formula & space group & case & theory & remark & result \\
\hline
rutile TiO2 & P4_2/mnm, #136 & Au-on-Ti substitution (AuTi), net spin 1 μB at charge 0 and 0 μB at charge -1, in a metastable form at charge 0 and -1 & HSE06 + one-dimensional multiphonon theory & one charge is never the lowest (negative U); depends on the cell's size; the host also self-traps holes; a lower state was found; other routes probably dominate; depends on where the coupling is taken; such values missed their lab check badly, and real capture can be far faster & hole capture cross-section σ_p at room temperature via direct multiphonon emission, defect charge q = -1 before capture 1.6e-18 cm²; hole capture cross-section σ_p at 150 K via direct multiphonon emission, defect charge q = -1 before capture 1.9e-18 cm²; hole capture cross-section σ_p at 450 K via direct multiphonon emission, defect charge q = -1 before capture 1.5e-18 cm²; nonradiative hole capture coefficient at room temperature, direct multiphonon emission, for a centre initially in charge state -1 1.2e-11 cm³/s; E_a(σ_p) near 300 K, q = -1 before capture 0.00 eV \\
HfZrO4 & Pc & Al on Hf's site next to Ta on Hf's site, polar orthorhombic phase, Hf and Zr in alternate (001) planes, charge -1, spin 1/2, about C1 symmetry, nucleus: Zr with 7 O at 2.08 to 2.29 Å, 3.39 Å from the atom with the most spin & DFT-HSE06 & hardly checked against measurements for such a metal; the isotropic part lacks core polarization & axial hyperfine parameter b of ⁹¹Zr (defined by A∥ = a + 2b) 0.62 MHz \\
regular Si atom (as a self-trapping site) near the interface of amorphous SiO2 on amorphous InGaZnO4 (model 2) & - & 6.1 Å into the amorphous SiO2 from interface 2, at a site bonded to 4 O & TASK & one site in one model; shallow levels aren't counted & equilibrium charge state over the entire bandgap of amorphous InGaZnO4 0.00 e \\
wurtzite BeO & P63mc & F on O's site next to Li on Be's site, charge 0 & DFT-r2SCAN & - & 3-atom average of the Be net atomic charge (Bader) at 2.2 Å from the defect center 1.73 e; QTAIM charge of a single O atom 2.2 Å away from the defect centre -1.69 e; 2-atom average of the O net atomic charge (Bader) at 2.3 Å from the defect center -1.69 e; 2-atom average of the Be net atomic charge (Bader) at 2.8 Å from the defect center 1.72 e; 2-atom average of the O net atomic charge (Bader) at 3.2 Å from the defect center -1.72 e; 2-atom average of the O net atomic charge (Bader) at 3.4 Å from the defect center -1.72 e \\
alpha-Al2O3 & R-3c & Pb on Al's site, charge 0, spin 1/2, about C3 symmetry, nucleus: O with 3 Al at 1.81 to 1.94 Å and 1 Pb at 2.10 Å, 2.1 Å from the atom with the most spin, mean of 3 alike & PBEsol on HSE06 geometries & - & a_iso(¹⁷O) -75.6 MHz; anisotropic ¹⁷O hyperfine coupling constant b (A∥ = a + 2b) -25.9 MHz; ¹⁷O NQCC 1.86 MHz; net spin within the atom's Voronoi cell 0.152 electrons \\
scission of surface-bound CH2C into surface-bound CH2 and a carbon adatom on the Al termination of NiAl(100) & - & - & optB88-vdW//rev-vdW-DF2 & the same calculation in rev-vdW-DF2 missed its lab check & E_a from the adsorbed reactant 1.37 eV \\
pristine monoclinic HfO2(-111) & - & C atom (bonded to O and Co, and to O of the surface) of intact adsorbed CoCp(CO)2, coverage 0.76 per nm² & HSE06 ΔSCF on r2SCAN+rVV10 geometries & not checked against measurements; less sure, as electrons probably drifted into a level that the hole pulls down & core-level C 1s binding-energy shift (relative to C bonded to O and Co in gaseous CoCp(CO)2) -0.80 eV \\
rearranged form of bare monoclinic ZrO2(001), after replacing 0.9 O per nm² by S & - & reaction O(surface) + H2S(g) → S(surface) + H2O(g), 1.07 nm² cell & r2SCAN+rVV10 & not checked against measurements & average ΔE of reaction over the coverage range from zero to the present coverage -0.37 eV \\
the gas-phase protolysis Co(tmeda)Cl2 + HN(CH3)2 → Co(N(CH3)2)(tmeda)Cl + HCl & - & tmeda: tetramethylethylenediamine & PW6B95-D3(BJ)//ωB97X-D3(BJ) & the same calculation in ωB97M-V missed its lab check on transition metals' reaction enthalpies & Δ_rH(298 K) 131.9 kJ mol⁻¹ \\
uncovered InAs(110) & - & band of the antisymmetric C-H stretch of CH3 bonded to N (2 modes per cell) at the reacting site after the step SiMe3(NMe2) → SiMe3* + NMe2*, 1.6 nm² cell & r2SCAN+rVV10 & the product may have lower forms & harmonic vibrational frequency (intensity-weighted average) 3042 cm^-1; fundamental frequency in the Morse oscillator model 2910 cm^-1; harmonic band position after H → D exchange 2249 cm^-1 \\
first intermediate formed when OH⁻ cleaves the Si-N bond of Si(OH)3-NHSiH3 (a silicon nitride model cluster) in water & - & 1 further explicit water, etchant at 1 mol/L, associative path; at this point: adduct & B3LYP-D4/C-PCM & - & internuclear distance of the scissile Si–N bond to the leaving group 1.752 Å \\
the transition state of the gas-phase protolysis VOCl3 + H2O2 → VO(OOH)Cl2 + HCl & - & singlet path & ωB97X-D3(BJ) & - & imaginary-mode wavenumber (magnitude) 829 cm^-1; overall charge on the first reactant's atoms by Hirshfeld (stockholder) partitioning -0.10 e \\
a-In-Ga-O (cation ratio In:Ga = 1:5) & - & Ga atom (bonded to 6 O at 1.93 to 2.04 Å), defect-free, quenched sample 7 & HSE06 on r2SCAN geometries & such values missed their lab check; a learned potential made the glass & ⁷¹Ga quadrupole coupling constant (C_Q) -4.1 MHz \\
SiH2(NHtBu)2 adsorbed on Si(110), with one H on each top Si atom & - & coverage 0.60 per nm², intact & ωB97M-V//r2SCAN+rVV10 & not checked against measurements & ΔE_ads (negative means binding) -0.63 eV \\
the aqueous reaction HF + Hf(OH)3(NH2) → NH3 + HfF(OH)3 & - & undissociated molecules at 1 mol/L in pure water, no explicit solvent & r2SCAN-D4/SMD//B3LYP-D4 & checked against only a few measurements; the continuum hydrates HF too weakly & G(products) − G(reactants) at 25 °C -129.6 kJ mol⁻¹ \\
polar orthorhombic (space group No. 29) Hf0.5Zr0.5O2 with Sr on 3.12% of cation sites, compensating V_O on 1.56% and uncompensated V_O on 1.56% of O sites & - & stress-free, one quasi-random Zr16Hf15SrO62 cell, uniform polarization reversal with the polar and spacer layers swapping roles & DFT-PBEsol & the same calculation in r2SCAN+rVV10 missed its lab check; real films switch at far lower fields & E_c,int from the path's maximum slope, forward direction 9.7 MV/cm; intrinsic switching field from the maximum slope of the energy path, backward 8.3 MV/cm \\
bare (110)-oriented surface of rutile-structured SnO2 & - & surface Sn atom (bonded to 5 O, and to F of the adsorbate; 1.4 Å below the adsorbate-free surface's top heavy atom) beside reacted MoF6 (split into F5Mo (on O and Sn) and F (on Sn)), coverage 0.78 per nm² & HSE06 ΔSCF on r2SCAN+rVV10 geometries & its lab check passed, but had no case like this; other products may be lower & Sn 3d5/2 CLS relative to the substrate component 0.09 eV \\
MoCl2 adsorbed on Si-terminated Mo3Si(110) with 17.7 × 10¹⁴ atoms/cm² of predeposited Si & - & 1.35 nm² cell & rev-vdW-DF2 & the surface itself rearranges; an adsorbed state may be short-lived; the search may have missed a lower arrangement of the layer & shortest interfacial Mo–Si bond, adsorbate Mo to surface Si 2.42 Å; nearest-neighbour distance from adsorbate Mo to surface Mo 3.33 Å; shortest interfacial Cl–Si bond, adsorbate Cl to surface Si 2.23 Å; longest Mo-Cl bond length in the adsorbate 2.69 Å \\
amorphous In-Ga-Zn oxide (In:Ga:Zn = 4:1:1) & - & Zn atom (neighbours O at 1.91, 2.02, 2.09, 2.10 and 2.37 Å; nearest metal In at 2.99 Å), defect-free, quenched sample 5 & LAK ΔSCF on r2SCAN geometries & not checked against measurements; a learned potential made the glass & XPS chemical shift ΔE_b of the Zn 2p level relative to its mean in the defect-free film -0.18 eV \\
third transition state (TS3) in the aqueous cleavage of the Si-Si bond of Si(OH)3-SiF3, a cluster model of silicon, by HF2⁻ & - & 3 further explicit waters, etchant at 1 mol/L, associative path; at this point: Si-O forms and 2 H transfers & B3LYP-D4/C-PCM & - & distance between the central Si and the leaving Si 4.051 Å; abs(ν_imag) 1067 cm^-1 \\
the reactant complex of the gas-phase oxidative addition PtCl2(CO) + HBr → PtHBrCl2(CO) & - & singlet & PBE0-D3(BJ)//ωB97X-D3(BJ) & not checked against measurements & relative enthalpy at 298 K (vs. separated reactants) -88.3 kJ mol⁻¹ \\
ZnSe & - & In-on-Zn substitution (InZn), charge +1, no free-carrier scattering, 1e20 defects/cm³ & r2SCAN + T-matrix and Boltzmann transport & this method missed its lab check on dopants that give free carriers; the defect's scattering is probably a little low & lattice contribution to the thermal conductivity at 200 K 23.8 W/mK; lattice contribution to the thermal conductivity at 400 K 11.6 W/mK; lattice contribution to the thermal conductivity at 600 K 7.38 W/mK \\
pre-reactive complex for the protonolysis reaction Nb(OH)F4 + H2O → Nb(OH)2F3 + HF in the gas phase & - & singlet & ωB97X-D3(BJ) & - & S − ΣS(free reactants) at 298 K, 1 bar -137.5 J/(mol K); overall charge on the first reactant's atoms by Hirshfeld (stockholder) partitioning -0.22 e \\
hydroxylated hexagonal La2O3(0001) (10.0 OH/nm²) & - & Ti atom (in Cl3Ti; bonded to 3 Cl, and to 3 O of the surface) of the adsorbed product of the step O-H* + TiCl4 → O-TiCl3* + HCl, coverage 0.83 per nm² & r2SCAN on r2SCAN+rVV10 geometries & one of several forms of this termination; the surface is metastable, as it has a lower form; the product may have lower forms & ground-state QTAIM charge of Ti 2.19 e \\
the reaction AlClF2* → AlClF* + F* on Al-terminated Ni2Al3(10-11) & - & - & harmonic transition-state theory on RPBE//rev-vdW-DF2 & - & decadic logarithm of the forward rate coefficient in s⁻¹ at 200 °C 8.4; decadic logarithm of the forward rate coefficient in s⁻¹ at 300 °C 9.2; decadic logarithm of the forward rate coefficient in s⁻¹ at 400 °C 9.8; log10 of the backward rate constant in site⁻¹ s⁻¹ at 300 °C and unit coverages 10.9; common logarithm of the reaction probability per molecule striking the surface from the gas at 300 °C 0.0 \\
Al impurity at the coincidence-matched Rh(111)/bilayer-graphene heterointerface & - & substituting on the most open Rh site, one solute atom per 0.81 nm², matched at 13:16 surface cells, rotated by 13.9°, graphene strained by -1.6% and -1.6% & r2SCAN+rVV10 & not checked against measurements; an idealized interface, with no sites tried inside the graphene & segregation energy relative to a substitutional site in bulk Rh (negative = favorable segregation) -0.22 eV \\
amorphous In-Ga-Zn oxide (In:Ga:Zn = 1:4:1) & - & defect-free, quenched sample 3 & LAK ΔSCF on r2SCAN geometries & such values missed their lab check; a learned potential made the glass & change in mean BE(O 1s) − mean BE(In 3d) vs. crystalline In2O3 0.25 eV; change in the site-averaged binding-energy spacing ΔE_B(O 1s − Ga 2p) on going from crystalline β-Ga2O3 to the sample -0.09 eV; change in mean BE(O 1s) − mean BE(Zn 2p) vs. crystalline ZnO -0.20 eV \\
technetium-doped 2H-WS2 (P63/mmc) at a doping level of 7.7×10²⁰ atoms/cm³ (4.17% W-site substitution) & - & bulk layered crystal, periodic array of neutral dopants, at the undoped r2SCAN+rVV10 lattice, site symmetry mm2, no spin-orbit coupling & r2SCAN on r2SCAN+rVV10 geometries & not checked against measurements; another form is close in energy, and other methods may prefer it & computed mean in-gap impurity-band position ⟨E_IB⟩ − E_VBM (majority spin) 0.72 eV; computed onset of the in-gap majority-spin impurity band (VBM set to zero) 0.54 eV; computed top of the majority-spin in-gap impurity band relative to the VBM 0.80 eV; occupancy of the majority-spin in-gap impurity band 99 %; weight of the majority-spin in-gap impurity states on the Tc site 32 %; weight of the majority-spin in-gap impurity band on the neighbors of Tc 16 % \\
Sr,Ta co-doped antipolar orthorhombic Pbca Hf0.5Zr0.5O2 with 6.25% Sr and 12.5% Ta on the cation sites & - & stress-free, one quasi-random Hf13Zr13Ta4Sr2O64 cell & DFT-r2SCAN & not checked against measurements & shortest axis of the pseudocubic unit cell 5.042 Å; intermediate axis length of the pseudocubic unit cell 5.098 Å; max(a_pc, b_pc, c_pc) 5.264 Å \\
interstitial H in amorphous In-Zn-O with an In/Zn atomic ratio of 2/1 & - & mean over 5 sites with 2 In around the hydroxyl's O, Fermi level at the conduction band minimum, against ½H2 & DFT-HSE06 & a learned potential made the glass; not checked against measurements & formation energy in charge state +1 -1.48 eV \\
β-Si3N4(10-10) with 4.5 NH2 and 4.5 NH per nm² & - & etch step (*N)3SiF + HF(g) + NH3(g) → (*N)2SiF2 + *NH + NH3(g) (HF breaking the Si-N back bond, with NH3 as the proton's relay), 1.32 nm² cell & transition-state theory on rev-vdW-DF2//r2SCAN+rVV10 & r2SCAN+rVV10 missed its lab check on barriers & log₁₀[k(25 °C)/s⁻¹] for reaction from the adsorbed complex -8.8; log₁₀[k(250 °C)/s⁻¹] for reaction from the adsorbed complex 0.1; log₁₀[k(600 °C)/s⁻¹] for reaction from the adsorbed complex 4.8 \\
a-In-Zn-O (cation ratio In:Zn = 1:1) & - & Zn atom (bonded to 4 O; 3.26 Å from the defect) at an O vacancy holding two H (charge 0; as two H on metals; the missing O was bonded to 3 In; nearest metals In at 1.9 Å, In at 2.3 Å, In at 2.4 Å, Zn at 3.2 Å and Zn at 3.3 Å) & HSE06 on r2SCAN geometries & such values missed their lab check; a learned potential made the glass; includes a lasting rearrangement of the glass & ⁶⁷Zn NQCC (C_Q) 21.5 MHz \\